DFT results

| compound | symmetry | theory | remark | result | measured |
|---|---|---|---|---|---|
| Mg₃Mn₂Y₄ | P2/m, no. 10 | DFT (r2SCAN) | - | elastic tensor component C46 1.1 GPa | - |
| CuNi₃Si₆ | R-3m, no. 166 | DFT (r2SCAN) | - | interband imaginary permittivity ε″ at 0.5 eV 16; interband imaginary permittivity ε″ at 0.75 eV 17; interband imaginary permittivity ε″ at 1 eV 16; interband imaginary permittivity ε″ at 1.25 eV 16; interband imaginary permittivity ε″ at 1.5 eV 20; interband imaginary permittivity ε″ at 2 eV 18 | - |
| Li₁₅O₄₈Ta₁₆ | R3, no. 146 | hybrid DFT (HSE06) | - | calculated spin-resolved band gap (one channel) 5.39 eV | - |
| Ca2Pd2Si | C2/c | DFT (r2SCAN) | - | unscreened plasma frequency 3.42 eV; √⟨v_F²⟩ 4.29 ×10⁵ m/s; ρ0λ product 19.9 ×10⁻¹⁶ Ω m²; lowest plasma frequency ωp 2.01 eV; maximum Drude plasma frequency 5.16 eV; best-axis ρλ 9.72 ×10⁻¹⁶ Ω m² | - |
| Br₂C₄Cs₂N₄Pt | C2/c, no. 15 | r2SCAN with spin–orbit coupling | - | spin-orbit-induced spin splitting in the valence band 0.00 meV; VB spin-splitting coefficient α 0.00 eV Å; spin splitting of the conduction band 0.00 meV; k-linear conduction-band spin-splitting coefficient 0.00 eV Å | - |
| BO₆Sc₃ | Cmc2₁, no. 36 | DFT (r2SCAN) | - | Pugh's ratio B/G 2.06; compressional wave velocity 8.52 km s⁻¹; speed of sound (transverse waves) 4.62 km s⁻¹; average speed of sound 5.16 km s⁻¹; T_Debye 711 K; minimum lattice thermal conductivity 2.1 W m-1 K-1 | - |
| ordered CaTe₀.₅Se₀.₅ | R-3m, no. 166 | r2SCAN+rVV10 | - | shear modulus of elasticity 31.7 GPa; E 77.7 GPa; transverse contraction ratio 0.22; density 4.14 g cm⁻³; inverse volume compressibility 47.0 GPa; A^U 0.44 | - |
| α-S₃Tb₂ | - | r2SCAN shifted to the HSE06 gap | - | RI at 589 nm (along a) 2.87; real part of the refractive index for E ∥ b at 589 nm 2.86; nc(589 nm) 2.90 | - |
| Cl₂NbRb₅S₄ | Amm2, no. 38 | r2SCAN+rVV10 | - | hole effective mass along b 1.4 m₀; m*h,∥c 3.3 m₀ | - |
| CsLaO₈Se₂ | P-3, no. 147 | DFT (r2SCAN) | - | ab-plane effective electron mass 0.80 m₀; c-axis electron effective mass 0.74 m₀ | - |
| Fe₂O₉S₂ | C2/m, no. 12 | r2SCAN+U shifted to the HSE06 gap | - | real part of the refractive index for E ∥ b at 589 nm 1.86; n(589 nm) at 13° from c 1.88; refractive index n at 54° from [100] (λ = 589 nm) 1.92 | - |
| AmCa₂LaMn₄O₁₂ | Pm, no. 6 | hybrid DFT (HSE06) | - | calculated spin-resolved band gap (one channel) 4.48 eV | - |
| C₂₂H₄₆N₆S₂ | P-1, no. 2 | r2SCAN+rVV10 | - | Bader volume averaged over C sites 7.8 Å³; Bader volume averaged over H sites 6.4 Å³; Bader volume averaged over N sites 12.3 Å³; Bader volume averaged over S sites 32.8 Å³ | - |
| F₂IO₂Tl | Pca2₁, no. 29 | DFT (r2SCAN) | - | calculated smallest direct band-gap energy Eg,dir 4.10 eV; calculated band gap with SOC 3.73 eV | - |
| Mo₄Nb₅Zn | P4/mmm, no. 123 | DFT (r2SCAN) | - | C_abs/V of a small sphere in water (400–700 nm) 11 μm²/μm³; C_abs/V of a small sphere in water (700–1350 nm) 3.6 μm²/μm³ | - |
| LiSmGe | P-62m | DFT (r2SCAN) | metallic, and in good metals electrons carry most of the heat | Pugh's ratio B/G 1.33; compressional wave velocity 4.55 km s⁻¹; speed of sound (transverse waves) 2.79 km s⁻¹; average speed of sound 3.08 km s⁻¹; T_Debye 329 K; minimum lattice thermal conductivity 0.73 W m-1 K-1 | - |
| CuF₅PdRb | Imma, no. 74 | DFT (r2SCAN) | - | magnetic moment 0.00 μB/atom | - |
| GaPt₄Sr₂Zn₃ | P-4m2, no. 115 | DFT (r2SCAN) | - | number of electrons in occupied 4p states per Ga atom 2.5; centroid of the occupied Ga 4p PDOS (EF = 0) -3.52 eV | - |
| CoSi4 | I4/mmm | DFT (r2SCAN) | - | interband imaginary permittivity ε″ at 3 eV 19; interband imaginary permittivity ε″ at 5 eV 15 | - |
| Ba₄InRh | C2/c, no. 15 | DFT (r2SCAN) | - | PDOS(EF) of barium 5d orbitals per eV per atom of Ba 0.46; PDOS(EF) of rhodium 4d orbitals per eV per atom of Rh 0.23; PDOS(EF) of indium 5s orbitals per eV per atom of In 0.018; PDOS(EF) of indium 5p orbitals per eV per atom of In 0.46 | - |
| Co₃Pt | I4/mmm, no. 139 | DFT (r2SCAN) | - | spontaneous magnetization 1.50 T; spin polarization ratio at the Fermi level -70 % | Co3Pt (phase not stated): saturation magnetisation = 1.382 T |
| Br₄NbOTl | C2, no. 5 | r2SCAN+rVV10 | - | electric field gradient Vzz at Tl -2.35 ×10²¹ V/m²; EFG asymmetry (Tl) 0.01; electric field gradient Vzz at Nb -16.0 ×10²¹ V/m²; EFG asymmetry (Nb) 0.09; modulus of the niobium nuclear quadrupole coupling e²Qq/h 124 MHz; highest zero-field quadrupole resonance frequency of the Nb nuclei 20.6 MHz | - |
| Co₂Ga₃Y₃ | Cmcm, no. 63 | DFT (r2SCAN) | - | Bader volume averaged over Y sites 16.8 Å³; Bader volume averaged over Co sites 18.8 Å³; Bader volume averaged over Ga sites 23.1 Å³ | - |
| C4H6N8O8 | P21 | r2SCAN+rVV10 | - | electron density-of-states effective mass 19 m₀; Nc at 300 K 2e+21 cm⁻³; energy of the next conduction band above the lowest one 0.00 eV; effective hole mass 7.1 m₀; density of states effective mass of holes 8.4 m₀; VB effective density of states at 300 K 6.1e+20 cm⁻³ | - |